The (310) surface of Cd2ZnTe2Se (space group Cmc21) (ending in CdTe over CdZnTeSe) was studied in r²SCAN+rVV10, where its isotropic part of the surface stress tensor (positive for tension) equals 0.2 N/m.
cobalt trifluoride (space group C2/m) was studied in HSE06, where its calculated bandgap in the monolayer limit equals 4.28 eV.